DFT results

lithium formate monohydrate (LiCH3O3) (biaxially strained by -1% in the (001) plane) was studied in PBEsol+D3, where its me* equals 2.89 m_e.
Within SevenNet-0 (machine-learned potential), ordered In0.5Ga0.5AlO3 (Cm) (biaxially strained by -2% in the (010) plane) is found to have a min. optical phonon freq. at Γ (imag. as negative) of 90.73 1/cm.
ScH2F (P4/mmm) was studied in PW91, where its second-order elastic constant C13 equals 8.58 GPa, its second-order elastic constant C33 equals 264.6 GPa, its second-order elastic constant C44 equals 13.88 GPa, its Poisson's ratio (Voigt–Reuss–Hill average) equals 0.292, its aggregate compressional wave velocity VP equals 7.245 km s⁻¹ and its S-wave velocity of the polycrystalline material equals 3.925 km s⁻¹.
Within DFT (PBE), ordered BaZr0.5Ti0.5O3 (P4/mmm) (input geometry: Pmm2, No. 25) is found to have an E − E(P4/mmm) of -0.02 meV per atom.
Within DFT (PBE), a 2D sheet of Zr2SnPtSe8 (uniaxially strained by +0.8% along a shortest lattice vector) is found to have an electron affinity of 5.0 eV.
Within DFT-LDA, TiAu2 (I4/mmm) (+1.6% (001) biaxial strain, out-of-plane dimension fixed) is found to have a density of states within about 0.2 eV of the Fermi energy of 0.731 states/eV per atom, an average Fermi velocity of 1.550 10⁵ m/s and a maximum local spin moment of 0.000 μ_B.
MoRu (P-6m2) (biaxially strained by -1.2% in the (0001) plane) was studied in DFT (PBEsol), where its density of states within about 0.2 eV of the Fermi energy equals 0.834 states/eV per atom, its average Fermi velocity equals 5.448 10⁵ m/s, its E_strain equals 8.197 meV per atom and its average in-plane stress (tensile positive) equals -8.143 GPa.
Within DFT (PBE), Ba3SiSe (P3m1) (constrained to the Sr3SiSe lattice) is found to have a mean nearest-neighbour distance of 3.213 Å and a mean Ba-site bond distance (CN = 10) of 3.557 Å.